Simulation summary

Within MACE-MPA-0 (machine-learned potential), rhombohedral RuFeBi2O6 (R3) ((1,1) superlattice) is found to have a Hill shear modulus of 37.78 GPa, a VRH-averaged elastic modulus E of 97.58 GPa, a highest phonon frequency at q = 0 for the cell used in the calculation of 392.6 cm-1, a Poisson's ratio (Hill) of 0.292, a v_L (polycrystal) of 3.871 km s⁻¹ and a transverse elastic wave velocity in the polycrystal of 2.100 km s⁻¹.
Within PET-OMat-S (machine-learned potential), ThAg2 (P6/mmm) is found to have a Hill shear modulus of 29.89 GPa, a VRH-averaged elastic modulus E of 79.90 GPa, an elastic constant C11 of 138.0 GPa, an elastic constant C12 of 69.07 GPa, an elastic constant C13 of 58.19 GPa and an elastic constant C33 of 100.2 GPa.
Within Stillinger-Weber (force field), orthorhombic ZnCd2SeSTe (Pmm2) ((1,1) superlattice) is found to have a Hill shear modulus of 29.89 GPa, a VRH-averaged elastic modulus E of 76.71 GPa, a Poisson's ratio (Hill) of 0.283, a v_L (polycrystal) of 4.259 km s⁻¹, a transverse elastic wave velocity in the polycrystal of 2.343 km s⁻¹ and a Θ_D (elastic) of 259.6 K.
Within PET-OMat-S+D3(BJ) (machine-learned potential), triclinic ZnMgIn2Si2N6 (P1) ((1,1) superlattice) is found to have a Hill shear modulus of 85.41 GPa, a VRH-averaged elastic modulus E of 217.8 GPa, a highest phonon frequency at q = 0 for the cell used in the calculation of 873.0 cm-1, a Poisson's ratio (Hill) of 0.275, a v_L (polycrystal) of 7.203 km s⁻¹ and a transverse elastic wave velocity in the polycrystal of 4.014 km s⁻¹.
Within Stillinger-Weber (force field), monoclinic ZnCd3Te2Se2 (Pm) is found to have a Hill shear modulus of 25.82 GPa, a VRH-averaged elastic modulus E of 66.53 GPa and a highest phonon frequency at q = 0 for the cell used in the calculation of 292.2 cm-1.
Within MACE-MPA-0 (machine-learned potential), hexagonal YLaBr3Cl3 (P-6) ((1,1) superlattice) is found to have a Hill shear modulus of 14.36 GPa, a VRH-averaged elastic modulus E of 36.34 GPa, an elastic constant C11 of 33.03 GPa, an elastic constant C12 of 11.91 GPa, an elastic constant C13 of 30.97 GPa and an elastic constant C33 of 70.32 GPa.
monoclinic NiNbZrHfSi4 (Pm) ((1,1) superlattice) was studied in PET-OMat-S (machine-learned potential), where its Hill shear modulus equals 62.90 GPa, its VRH-averaged elastic modulus E equals 165.2 GPa, its highest phonon frequency at q = 0 for the cell used in the calculation equals 423.7 cm-1, its Poisson's ratio (Hill) equals 0.313, its v_L (polycrystal) equals 5.733 km s⁻¹ and its transverse elastic wave velocity in the polycrystal equals 2.989 km s⁻¹.
Within PET-OMat-S (machine-learned potential), monoclinic TiZrSiGe (Pm) ((1,1) superlattice) is found to have a Hill shear modulus of 77.07 GPa, a VRH-averaged elastic modulus E of 193.8 GPa and a highest phonon frequency at q = 0 for the cell used in the calculation of 359.0 cm-1.
Within MACE-MPA-0 (machine-learned potential), monoclinic SnHfGeSiO8 (P2) ((2,2) superlattice) is found to have a Hill shear modulus of 69.90 GPa, a VRH-averaged elastic modulus E of 188.1 GPa, a Poisson's ratio (Hill) of 0.345, a v_L (polycrystal) of 6.474 km s⁻¹, a transverse elastic wave velocity in the polycrystal of 3.146 km s⁻¹ and a Θ_D (elastic) of 483.7 K.
Within PET-OMat-S (machine-learned potential), CuAu-ordered InGaSb2 (P-4m2) (1 + 1 superlattice) is found to have a Hill shear modulus of 21.04 GPa, a VRH-averaged elastic modulus E of 53.44 GPa, a Poisson's ratio (Hill) of 0.270, an estimated Vickers hardness (empirical correlation) of 3.177 GPa, a v_L (polycrystal) of 3.534 km s⁻¹ and a transverse elastic wave velocity in the polycrystal of 1.983 km s⁻¹.
CoNiTe4 (P-3m1) (1 + 1 superlattice) was studied in MACE-MPA-0 (machine-learned potential), where its Hill shear modulus equals 19.76 GPa, its VRH-averaged elastic modulus E equals 52.12 GPa, its elastic constant C11 equals 112.8 GPa, its elastic constant C12 equals 48.27 GPa, its elastic constant C13 equals 28.01 GPa and its elastic constant C33 equals 47.79 GPa.
tetragonal Hg2Mn6CN (P4/mmm) was studied in MACE-MPA-0 (machine-learned potential), where its Hill shear modulus equals 73.84 GPa, its VRH-averaged elastic modulus E equals 183.7 GPa, its elastic constant C11 equals 198.2 GPa, its elastic constant C12 equals 75.62 GPa, its elastic constant C13 equals 81.64 GPa and its elastic constant C33 equals 201.3 GPa.
hexagonal Al2B2N2AsP (P-6m2) ((1,1) superlattice) was studied in PET-OMat-S+D3(BJ) (machine-learned potential), where its Hill shear modulus equals 44.67 GPa, its VRH-averaged elastic modulus E equals 114.4 GPa, its elastic constant C11 equals 416.6 GPa, its elastic constant C12 equals 164.8 GPa, its elastic constant C13 equals -0.73 GPa and its elastic constant C33 equals 46.14 GPa.
Within MACE-MPA-0 (machine-learned potential), cubic Co4WTi (F-43m) is found to have a Hill shear modulus of 80.85 GPa, a VRH-averaged elastic modulus E of 214.8 GPa, an elastic constant C11 of 299.8 GPa, an elastic constant C12 of 162.9 GPa and an elastic constant C44 of 90.37 GPa.
Co2PdPtNi2 (P3m1) (1 + 1 superlattice) was studied in PET-OMat-S (machine-learned potential), where its Hill shear modulus equals 89.60 GPa, its VRH-averaged elastic modulus E equals 233.2 GPa, its elastic constant C11 equals 347.1 GPa, its elastic constant C12 equals 141.6 GPa, its elastic constant C13 equals 108.8 GPa and its elastic constant C33 equals 346.7 GPa.
Within optB88-vdW, rhombohedral Mo2TeSSe2 (R3m) ((1,1) superlattice) is found to have a Hill shear modulus of 29.12 GPa, a VRH-averaged elastic modulus E of 72.52 GPa, an elastic constant C11 of 161.0 GPa, an elastic constant C12 of 42.61 GPa, an elastic constant C13 of 14.74 GPa and an elastic constant C33 of 46.28 GPa.